When Mg substituting for Dy (Mg_Dy) in DyPS4 (#142) (site 8a at 0 0.25 0.38, in the growth that favours it most) is calculated with r2SCAN with HSE06 band edges, the formation energy for E_F in the middle of the band gap is 0.56 eV. When N substituting for S (N_S) in MgS4Zn3 (#121) is calculated with r2SCAN with HSE06 band edges (remark: further charges may be stable), the 0–0 transition energy for electron capture starting from charge state 0 is 2.85 eV, the relaxation energy for electron capture in charge state 0 is 0.52 eV, the mean phonon energy E_ph for capture of an electron by the 0 charge state is 40 meV, the lower bound on the Huang–Rhys factor S for electron capture in charge state 0 is 13.0, the classical energy barrier to non-radiative electron capture by the defect in charge state 0 is 2.59 eV and the peak emission energy E_em for electron capture at charge 0 (if radiative) is 2.32 eV.